Computed values

Formula & Symmetry & Case & Theory & Remark & E$_{vac}$ − E$_{VBM}$ [eV] \\
\hline
Cs2CuBrCl6 & I4/mmm & (100) surface, 7.5 Å film & SG4 & - & 6.6 \\
Cs$_{2}$Se & - & (010) thin film, approximately 10 Å thick, with K on the outermost Cs sites & DFT (r2SCAN) & - & 3.4 \\
monoclinic BaSF & C2/m, no. 12 & (100) surface, 11.7 Å thin film & vdW-DF3-opt1 & - & 3.5 \\
triclinic Bi$_{2}$BaF$_{12}$ & P$\bar{1}$, no. 2 & isolated sheet, thickness 1 layer & r2SCAN+D4 & - & 11.1 \\
tetragonal Al$_{2}$BaTe$_{4}$ & P4/nbm, no. 125 & (100) surface, 16.9 Å thin film & BEEF-vdW & - & 5.7 \\
monoclinic TiLu$_{2}$MgO$_{6}$ & P2$_{1}$/c, no. 14 & (010) surface, 11.1 Å thin film & DFT (r2SCAN) & - & 6.3 \\
cubic BiAgSr & F$\bar{4}$3m, no. 216 & (110) surface, 7.5 Å thin film & DFT (r2SCAN) & - & 3.9 \\
La2O3 & R-3c & (0001) surface, 7.7 Å film & MGGAC & - & 3.5 \\
hexagonal BiNaK$_{2}$ & P6$_{3}$/mmc, no. 194 & (10$\bar{1}$0) surface, 4.9 Å thin film & MS0 & - & 1.8 \\
Cd4HgTe5 & I-4m2 & (100) surface, 6.9 Å film & DFT-PBEsol & - & 5.1 \\
ZnNaCsS$_{2}$ & - & (001) thin film, with a thickness of about 8 Å, orientation given in the ordered crystal's own axes & HSEsol & - & 5.0 \\
Pb4GeTe5 & I4 & (110) surface, 21.3 Å film & rev-vdW-DF2 & - & 4.6 \\
Sr2MgBi2 & Cmc21 & (110) surface, 14.1 Å film & HISS & - & 3.3 \\
tetragonal CaTaNO₂ & I4/mcm, no. 140 & (1 0 0) surface, 5.4 Å film & SOGGA & - & 4.9 \\
tetragonal In$_{2}$AsSb & I$\bar{4}$2d, no. 122 & (110) surface, 13.4 Å thin film & DFT-PBEsol & - & 4.7 \\
LiCdI3 & C2/m & sheet, 1 layer & r2SCAN+D3(BJ) & - & 6.8 \\
orthorhombic InBiS$_{3}$ & Pnma, no. 62 & (001) surface, 6.5 Å thin film & DFT-PBEsol & - & 5.9 \\
Si7C & I-42m & (100) surface, 5.2 Å film & DFT-PBEsol & - & 4.4 \\
orthorhombic HgBeS$_{2}$ & Pna2$_{1}$, no. 33 & (100) surface, 6.4 Å thin film & hybrid DFT (HSE06) & - & 6.7 \\
CdSnAsSb & Cc & (010) surface, 17.9 Å film & DFT (r2SCAN) & - & 4.9 \\
RbAgS3 & - & (001) film, about 10 Å thick (on the ordered crystal's own axes), with Te for the outermost S & DFT (r2SCAN) & - & 4.9 \\
rhombohedral Zn$_{4}$S$_{3}$Te & R3m, no. 160 & (11$\bar{2}$0) surface, 7.8 Å thin film & DFT (r2SCAN) & - & 5.8 \\
rhombohedral SrBaNCl & R3m, no. 160 & (11$\bar{2}$0) surface, 11.8 Å thin film & HSE12s & - & 2.8 \\
Rb2PdH2 & I4/mmm & (110) surface, 9.0 Å film & rSCAN & - & 3.3 \\
Al2MoO6 & P42/mnm & (100) surface, 4.5 Å film & HSE12s & - & 8.9 \\
orthorhombic Zn$_{3}$S$_{2}$Se & Cmc2$_{1}$, no. 36 & (110) surface, 3.8 Å thin film & DFT-PBEsol & - & 6.2 \\
monoclinic SbS$_{2}$ & C2/m, no. 12 & isolated sheet, number of layers: 2 & HSE06+D3 & doubtful & 5.6 \\
monoclinic Sn$_{2}$Zn$_{2}$GeO$_{8}$ & C2/m, no. 12 & (100) surface, 5.2 Å thin film & DFT (r2SCAN) & - & 7.4 \\
monoclinic Sr$_{4}$O$_{3}$F$_{2}$ & C2/m, no. 12 & (001) surface, 15.3 Å thin film & HSE12 & - & 5.8 \\
rhombohedral Cd$_{2}$Mg$_{2}$S$_{3}$Te & R3m, no. 160 & (11$\bar{2}$0) surface, 6.3 Å thin film & DFT (r2SCAN) & - & 5.9 \\
MgCu2Se2 & R-3m & (10-11) surface, 10.0 Å film & hybrid DFT (HSE06) & - & 5.5 \\
CdGa2HfO6 & P-3m1 & (11-20) surface, 6.8 Å film & DFT-PBEsol & - & 5.7 \\